Simulation summary

When B_C in minrecordite (ZnCaC2O6) (site fraction 1/8) is calculated with HSE03, the calculated largest eigenvalue gap in the neighborhood of the Fermi level is 5.085 eV, the calculated energy separation between the highest filled and lowest empty states is 0.799 eV, the total spin moment per cell is 1 Bohr magnetons and the maximum atom-resolved spin moment is 0.203 Bohr magnetons.